First-principles data

Task: estimate the rev-vdW-DF2//r²SCAN+rVV10 result for the reaction Hf* + 4 F* + 4 Sn(acac)2(g) → Hf vacancy + Hf(acac)4(g) + 4 SnF(acac)(g) at a top Hf atom (originally bonded to 5 F and 1 O) on amorphous HfO2 with 6.7 F per nm² (1.19 nm² cell) (remark: r2SCAN+rVV10 missed its lab check on which materials etch; one patch of a glass that a learned potential made; the surface is metastable, as it has a lower form).
Answer: total reaction energy per atom removed 2.71 eV

Q: What does r²SCAN+rVV10 give for the reaction Mg* + 2 F* + TMEDA(g) → Mg vacancy + MgF2(TMEDA)(g) (TMEDA = tetramethylethylenediamine) at a top Mg atom (originally bonded to 5 F) on (110) surface of MgF2 (A = 1.58 nm² per surface cell) (remark: not checked against measurements)?
A: The total reaction energy per atom removed is 3.91 eV.

Task: estimate the rev-vdW-DF2//r²SCAN+rVV10 result for the reaction Li* + F* + Ga(NMe2)3(g) → Li vacancy + Li(NMe2)(g) + GaF(NMe2)2(g) at a top Li atom (originally bonded to 5 F) on LiF(100) (1.18 nm² cell) (remark: r2SCAN+rVV10 missed its lab check on which materials etch).
Answer: total reaction energy per atom removed 4.77 eV

Task: estimate the HSE06-D3(BJ)//r²SCAN+rVV10 result for the reaction Ga* + 3 F* + 3 Hhfac(g) → Ga(hfac)3(g) + 3 HF(g) at the added Ga atom (originally bonded to 6 F) on GaF3(01-12) carrying one additional GaF3 formula unit (A = 2.01 nm² per surface cell) (remark: r2SCAN+rVV10 missed its lab check on which materials etch).
Answer: total reaction energy per atom removed 1.06 eV